| Formula | Space group | System | Theory | Remark | Result |
|---|---|---|---|---|---|
| ThFe₃Al₂ | P6/mmm | - | r2SCAN | - | transport spin polarization (negative if minority spins dominate) 0.00 %; lowest Drude plasma frequency in any crystal direction 2.71 eV; maximum plasma frequency over all directions 3.59 eV; ρ_0λ 16.1 10⁻¹⁶ Ω m²; minimum ρλ over the transport axes 11.9 10⁻¹⁶ Ω m²; ρλ along the worst axis 19.6 10⁻¹⁶ Ω m² |
| ordered Ag₂GaBTe₀.₁₂₅Se₃.₈₇₅ | P1 | - | HSE06 | - | volume 22.2 Å3/atom |
| Gd24Ga7SbO48 | Cm | (111) surface | r2SCAN | - | surface energy σ 1.12 J m-2 |
| Ba₂Cd(BO₃)₂ | C2/m | - | HSE06 | - | magnetic moment per atom 0.00 μB/atom |
| TiZnAl2 | P4/mmm | (101) surface | r2SCAN | - | surface energy σ 1.87 J m-2 |
| La₃Ni₄P₄O₂ | I4/mmm | (107) facet, NM calculation | PBEsol | perhaps lowered by a distortion | surface energy σ 1.17 J m-2 |
| Li₄CuAl₃O₈ | R3̄m | - | r2SCAN | - | volume 8.1 Å3/atom |
| TaVC | P21/m | - | r2SCAN | - | volume 12.4 Å3/atom |
| Nb₂CS MAX phase | - | - | PBEsol | - | bulk modulus 216 GPa |
| GaRuO₄ | I4₁md | - | r2SCAN | - | ρ 6.30 g/cm3; energy above the lowest-energy combination of other phases 4 meV per atom; cohesive energy per atom 4.88 eV/atom |
| La₈Ga₇RhO₂₄ | P1̄ | - | HSE06 | - | enthalpy of formation -2.74 eV/atom |
| KSbCl₄ | P2/c | (010) facet | band alignment in G0W0 (on r2SCAN's bands) | - | quasiparticle ionisation energy (IE) from G_0W_0 8.25 eV; depth of the G0W0 conduction band minimum below the vacuum level at the most stable surface 2.98 eV |
| Cs₃OI | Pm3̄m | - | r2SCAN+rVV10 | - | ρ 4.62 g/cm3; cohesive energy per atom 2.76 eV/atom |
| Pr3UN4 | P2/c | - | r2SCAN+rVV10 | 4f moments left out | maximum on-site magnetic moment 0.90 Bohr magnetons; saturation magnetic polarisation J_s 0.00 T; Fermi-level spin polarization magnitude 0.00 %; energy gain of the FM state over the most stable alternative spin configuration -27 meV per magnetic atom |
| Mn₄Fe₃Al | Immm | - | r2SCAN | the magnetic order is undecided | maximum on-site magnetic moment 3.38 Bohr magnetons; saturation magnetic polarisation J_s 0.00 T; Fermi-level spin polarization magnitude 0.00 %; energy gain of the FM state over the most stable alternative spin configuration -97 meV per magnetic atom |
| Y2Co3Si | R-3m | (10-11) surface, no spin | PBEsol | - | work function Φ 3.07 eV |